Computed values

- the aqueous reaction HF + GeF3(OSiH3) → SiH3(OH) + GeF4, undissociated molecules at 1 mol/L in pure water, no explicit solvent: r2SCAN-D4/SMD//B3LYP-D4 (remark: checked against only a few measurements; the continuum hydrates HF too weakly) Gibbs free energy of reaction at 25 °C -7.4 kJ mol⁻¹